compound & system & method & anharmonicity σ, without zero-point motion, at 300 K by SCPH in a potential corrected to r2SCAN \\
\hline
barite-type barium selenate & temperature: 300 & self-consistent phonons (a learned potential corrected by r²SCAN, on DFT's structure as the potential relaxed it when warm) & 0.26 \\